Ba2TiNbS6 (10-10) surface (P-3m1, no. 164), 17.3-Å-thick slab / GGA-PBE / WF: 3.39 eV
K3P (P63/mmc), (0001) surface, 10.1 Å film / HSE / theoretical band-gap energy: 0.72 eV
InAlNSb (P3m1), (11-20) surface, 7.8 Å film / GGA-PBEsol / surface energy γ: 0.23 J/m²
TbLaCo₄ (F-43m, no. 216), neutral Co-on-Tb antisite, 24-atom host supercell, chemical potentials taken from the elemental phases / GGA-PBEsol / energy of formation: 1.97 eV
Ta2S5 (Pmmn, no. 59), tungsten substitutional on tantalum (W(Ta)), on 1 of 8 sublattice sites / GGA-PBEsol / average of the 5 shortest interatomic distances from the doping site: 2.313 angstrom
ordered Sc0.5In0.5N (P4/mmm, no. 123), neutral missing nitrogen atom (V(N)) (next to 4 In and 2 Sc), relative to the pure elements, supercell of 32 atoms / PET-OMat-S (machine-learned potential) / energy of formation: 1.51 eV
chalcopyrite ZnGeAs2 (I-42d), Se substituting for As, under +3% of biaxial strain in the (001) plane, 1 in 16 / vdW-DF-cx (remark: doubtful: it includes the strain energy of another functional's geometry) / ΔE_sub: 0.11 eV
PbSnO2 (P4mm), sheet, 3 layers / GGA-PBEsol (remark: doubtful) / ionisation energy: 5.45 eV
B11 ZrAg (001) surface, 13.1-Å-thick slab / rev-vdW-DF2 / theoretical band-gap energy: 0.00 eV
B2 MgAu (Pm-3m), Pd substituting for Au, 1 in 16 / GGA-PBEsol (remark: doubtful: it includes the strain energy of another functional's geometry) / ΔE_sub: -0.27 eV
NaMnP (P4/nmm, no. 129) / GGA-PBE / net spin moment: 0.46 μ_B/atom
Cs2RbTaO8 (I-42m) / DFT-LDA / a-axis lattice constant: 7.205 angstrom / c-axis lattice parameter: 7.696 angstrom
rutile SnO2 / r²SCAN / theoretical minimum direct band gap: 1.691 eV [expt.: band gap 3.6 eV (n-type)]
Al3P2As (11-20) surface (P3m1, no. 156), 9.8-Å-thick slab / PBE+D3(BJ) (remark: doubtful: it includes the strain energy of another functional's geometry) / surface energy γ: 1.07 J/m²
Na2LiF3 (P-3m1), Mn substituting for Li, 1 in 4 / TPSS (remark: doubtful: the moment doesn't fit the electron count, so bands are partly filled on this k-mesh) / total spin magnetic moment of the cell: 4.373 μ_B / max. atomic spin moment ms: 4.145 μ_B
ZrSiC2 (P3m1, no. 156), vanadium substitutional on silicon (site 2 of 2), on 1 of 8 sublattice sites / GGA-PBEsol / total spin magnetic moment of the cell: 1 μ_B / max. atomic spin moment ms: 0.077 μ_B
ordered Hf0.5Zr0.5S2 (C2/m, no. 12), 2D form, 1-layer slab / optB86b-vdW / ionisation energy: 6.49 eV
kesterite Cu2ZnSnSe4 (I-4), Mn substituting for Cu (site 1 of 2), 1 in 8 / GGA-PBE (remark: doubtful: the moment doesn't fit the electron count, so bands are partly filled on this k-mesh) / theoretical energy gap between occupied and unoccupied states: 0.000 eV
η2-AlCu (100) surface (C2/m, no. 12), 11.0-Å-thick slab / EAM (force field) / surface energy γ: 1.61 J/m²
K4AgAuBi2 (C2/m, no. 12) / MACE-MPA-0 (machine-learned potential) / arithmetic mean of the Voigt and Reuss shear moduli: 8.40 GPa / E_VRH: 21.80 GPa / frequency of the highest optical mode at Γ in the computed cell: 158.8 1/cm / mixing enthalpy with respect to Cmcm K2AgBi and Cmcm K2AuBi: 1.767 meV atom⁻¹ / Poisson's ratio (Voigt–Reuss–Hill average): 0.298 / isotropic aggregate VP: 2.412 km s⁻¹
YAlO3 (R32, no. 155), neutral missing aluminum atom (V(Al)), 40 atoms per supercell / r²SCAN / total spin magnetic moment of the cell: 3 μ_B / max. atomic spin moment ms: 0.430 μ_B
YAuO2 (P63/mmc, no. 194), (0001) biaxial strain, ε∥ = -1.5% / HSE06@PBE / theoretical maximum gap around the Fermi energy: 3.504 eV / theoretical energy gap between occupied and unoccupied states: 3.504 eV
GeSn2N4 (P21/m), (010) surface, 8.3 Å film / GGA-PBEsol / ionisation energy: 5.73 eV
theta-Al2O3 (100) surface, 11.6-Å-thick slab / DFT-LDA / ionisation energy: 7.35 eV
AlGa2P3 (100) surface (Cmc21, no. 36), 17.5-Å-thick slab / GGA-PBE / ionisation energy: 5.42 eV
AgAl (R-3m, no. 166), neutral silver self-interstitial (Ag(i)), 32-atom simulation cell, Ag-rich chemical potentials / GGA-PBE (remark: doubtful: it includes the strain energy of another functional's geometry) / energy of formation: 3.07 eV
TaWMo (010) surface (Fmm2, no. 42), 4.6-Å-thick slab / PET-OMat-S (machine-learned potential) / surface energy γ: 2.68 J/m²
MoSTe (P-3m1, no. 164), neutral missing sulfur atom (V(S)), 24-atom supercell, +3% in-plane biaxial strain, (0001)-oriented in the ordered crystal's frame, pure-element reservoirs / rev-vdW-DF2 / energy of formation: 3.58 eV
TiGeSi (Imm2, no. 44), aluminum substitutional on germanium (Al(Ge)), with 11.1% aluminum / GGA-PBE / mean density of states in a window of roughly ±0.4 eV centred on EF: 0.566 states/eV per atom
InGaSe2 (R3m), sheet, 3 layers / PET-OMAD-S+D3(BJ) (machine-learned potential) / cleaving energy: 0.50 J/m²
Sr2ZrTiO6 (I4/m), neutral Zr-on-Sr antisite, 40-atom cell / r²SCAN / average outward breathing displacement of the defect's nearest neighbours: -0.139 angstrom / largest atomic shift in the host crystal: 0.819 angstrom
HfTiN2Cl2 (Pmm2), neutral N vacancy (site 1 of 2), 24-atom cell, from the pure elements / MACE-MPA-0+D3(BJ) (machine-learned potential) / energy of formation: 2.36 eV